Si(100)-(2×1), with one H on each dimer atom, surface Si atom (bonded to H and 2 Si, and to O of the adsorbate; 0.1 Å above the adsorbate-free surface's top heavy atom) beside reacted acetic acid (inserted into a surface Si-Si bond), coverage 0.85 per nm² by r2SCAN ΔSCF on r2SCAN+rVV10 geometries (remark: other products may be lower) → BE(Si 2p3/2) relative to E_vac of the surface prior to adsorption (single-line experimental calibration) 105.00 eV, ΔBE(Si 2p3/2) vs. the substrate peak 1.15 eV, Si 2p3/2 XPS shift due to initial-state effects, measured from the substrate's own peak 0.52 eV, final-state term of ΔEB(Si 2p3/2) relative to the substrate peak 0.63 eV
bare NiSi(010), in the setting Pnma, whose b is the shortest axis, surface Si atom (bonded to 4 Ni, and to O of the adsorbate; 0.2 Å above the adsorbate-free surface's top heavy atom) beside intact adsorbed Co(CO)3(NO), coverage 0.89 per nm² by r2SCAN ΔSCF on r2SCAN+rVV10 geometries (remark: its lab check passed, but had no case like this; the thin slab distorts; the surface is metastable, as it has a lower form; partly dissociated, with a bond stretched by over 18%; a bond of the surface opens) → Si 2p3/2 core-level binding energy relative to EF (calibrated against one experimental peak) 100.00 eV, ΔBE(Si 2p3/2) vs. the substrate peak 0.43 eV, Si 2p3/2 XPS shift due to initial-state effects, measured from the substrate's own peak 0.33 eV, final-state term of ΔEB(Si 2p3/2) relative to the substrate peak 0.10 eV
dried amorphous SiO2, with strained, exposed Si and 1.4 free OH per nm², surface Si atom (bonded to 4 O, and to N of the adsorbate; 1.5 Å below the adsorbate-free surface's top heavy atom) beside intact adsorbed trisilylamine, coverage 0.69 per nm² by r2SCAN ΔSCF on r2SCAN+rVV10 geometries (remark: its lab check passed, but had no case like this; one small patch, and a learned potential made the glass; the surface is metastable, as it has a lower form; at best metastable, as a reacted form is lower) → BE(Si 2p3/2) relative to E_vac of the surface prior to adsorption (single-line experimental calibration) 109.27 eV, ΔBE(Si 2p3/2) vs. the substrate peak 0.46 eV, Si 2p3/2 XPS shift due to initial-state effects, measured from the substrate's own peak 0.89 eV, final-state term of ΔEB(Si 2p3/2) relative to the substrate peak -0.43 eV
bare CoSi2(111), ending in a Si-Co-Si trilayer, surface Si atom (bonded to 3 Co and 3 Si, and to C of the adsorbate; level with the adsorbate-free surface's top heavy atom) beside intact adsorbed CH2, coverage 0.91 per nm² by PBEsol ΔSCF on r2SCAN+rVV10 geometries (remark: its lab check passed, but had no case like this) → Si 2p3/2 core-level binding energy relative to EF (calibrated against one experimental peak) 99.07 eV, ΔBE(Si 2p3/2) vs. the substrate peak -0.51 eV
ZrO₂(1̄11) (monoclinic, clean surface), Si atom (in C3H10NSi; bonded to N and 3 C) of reacted SiMe3(NHSiMe3) (split into C3H9Si (on O) and C3H10NSi (on Zr)), areal coverage of 0.75 per square nanometer by PBEsol ΔSCF on r2SCAN+rVV10 geometries (remark: its lab check passed, but had no case like this; other products may be lower) → BE(Si 2p3/2) relative to E_vac of the surface prior to adsorption (single-line experimental calibration) 105.24 eV
uncovered (110) face of tungsten, Si atom (in C5H16NSi2; bonded to N and 3 C) of reacted SiMe3(NHSiMe3) (split into C5H16NSi2 (on W) and CH3 (on W)), areal coverage of 0.88 per square nanometer by RPBE ΔSCF on r2SCAN+rVV10 geometries (remark: its lab check passed, but had no case like this; other products may be lower) → Si 2p3/2 core-level binding energy relative to EF (calibrated against one experimental peak) 101.02 eV
amorphous Si₃N₄ with NH₂ and NH surface densities of 4.3 and 4.3 nm⁻², respectively, surface Si atom (bonded to 3 N, and to C of the adsorbate; 2.4 Å below the adsorbate-free surface's top heavy atom) beside reacted CO (inserted into a surface Si-N bond), areal coverage of 0.86 per square nanometer by r2SCAN ΔSCF on r2SCAN+rVV10 geometries (remark: its lab check passed, but had no case like this; one small patch, and a learned potential made the glass; the surface is metastable, as it has a lower form; other products may be lower) → BE(Si 2p3/2) relative to E_vac of the surface prior to adsorption (single-line experimental calibration) 104.74 eV, ΔBE(Si 2p3/2) vs. the substrate peak -0.49 eV, Si 2p3/2 XPS shift due to initial-state effects, measured from the substrate's own peak -0.53 eV, final-state term of ΔEB(Si 2p3/2) relative to the substrate peak 0.04 eV
H-terminated Si₀.₅Ge₀.₅(100)-(2×1) (one H per dimer atom), surface Si atom (bonded to Si and 3 Ge; 1.3 Å below the surface's top heavy atom) by r2SCAN ΔSCF on r2SCAN+rVV10 geometries (remark: one random arrangement of the alloy) → Si 2p3/2 core ionization energy (vacuum-level reference, calibrated using one measured peak) 103.95 eV, ΔBE(Si 2p3/2) vs. the substrate peak -0.01 eV, Si 2p3/2 XPS shift due to initial-state effects, measured from the substrate's own peak -0.05 eV, final-state term of ΔEB(Si 2p3/2) relative to the substrate peak 0.04 eV
uncovered (0001) face of ruthenium, Si atom (bonded to H, and to 3 Ru of the surface) of intact adsorbed SiH2, areal coverage of 0.99 per square nanometer by PBEsol ΔSCF on r2SCAN+rVV10 geometries (remark: its lab check passed, but had no case like this; partly dissociated, with a bond stretched by over 18%; at best metastable, as a reacted form is lower) → Si 2p3/2 core-level binding energy relative to EF (calibrated against one experimental peak) 99.32 eV
uncovered (111) face of platinum, Si atom (in C3H9Si; bonded to 3 C, and to Pt of the surface) of reacted SiMe3Cl (split into C3H9Si (on Pt) and Cl (on Pt)), areal coverage of 0.94 per square nanometer by PBEsol ΔSCF on r2SCAN+rVV10 geometries (remark: its lab check passed, but had no case like this; other products may be lower) → Si 2p3/2 core-level binding energy relative to EF (calibrated against one experimental peak) 99.09 eV
bare Mo(110), Si atom (in Cl3Si; bonded to 3 Cl, and to 2 Mo of the surface) of the adsorbed product of the step SiCl4 → SiCl3* + Cl*, coverage 0.89 per nm² by RPBE ΔSCF on r2SCAN+rVV10 geometries (remark: its lab check passed, but had no case like this; the product may have lower forms) → Si 2p3/2 core-level binding energy relative to EF (calibrated against one experimental peak) 101.12 eV
amorphous HfO2 with 6.7 OH per nm², Si atom (in C3H9Si; bonded to 3 C, and to O of the surface) of the adsorbed product of the step O-H* + SiMe3(NMe2) → O-SiMe3* + HNMe2, coverage 0.84 per nm² by PBEsol ΔSCF on r2SCAN+rVV10 geometries (remark: its lab check passed, but had no case like this; one small patch, and a learned potential made the glass; the product may have lower forms) → BE(Si 2p3/2) relative to E_vac of the surface prior to adsorption (single-line experimental calibration) 105.09 eV
bare RuAl (110) substrate, Si atom (bonded to 4 Br) of intact adsorbed SiBr4, areal coverage of 1.00 per square nanometer by PBEsol ΔSCF on r2SCAN+rVV10 geometries (remark: its lab check passed, but had no case like this; at best metastable, as a reacted form is lower) → Si 2p3/2 core-level binding energy relative to EF (calibrated against one experimental peak) 102.22 eV
bare alpha-Al₂O₃ (0001), Si atom (in C3H9Si; bonded to 3 C, and to O of the surface) of the adsorbed product of the step SiMe3Cl → SiMe3* + Cl*, areal coverage of 0.73 per square nanometer by r2SCAN ΔSCF on r2SCAN+rVV10 geometries (remark: its lab check passed, but had no case like this; the product may have lower forms) → BE(Si 2p3/2) relative to E_vac of the surface prior to adsorption (single-line experimental calibration) 105.92 eV
bare amorphous InGaZnO4, Si atom (bonded to N and 3 C; one of 2 alike) of intact adsorbed SiMe3(NHSiMe3), coverage 0.86 per nm² by HSE06 ΔSCF on r2SCAN+rVV10 geometries (remark: its lab check passed, but had no case like this; one small patch, and a learned potential made the glass; a bond of the surface opens) → BE(Si 2p3/2) relative to E_vac of the surface prior to adsorption (single-line experimental calibration) 106.76 eV
uncovered (111) face of rhodium, Si atom (in C4H12N2Si; bonded to 2 N, and to 3 Rh of the surface) of reacted SiH2(NMe2)2 (split into C4H12N2Si (on Rh) and 2 × H (on Rh)), areal coverage of 1.01 per square nanometer by PBEsol ΔSCF on r2SCAN+rVV10 geometries (remark: its lab check passed, but had no case like this; other products may be lower) → Si 2p3/2 core-level binding energy relative to EF (calibrated against one experimental peak) 100.01 eV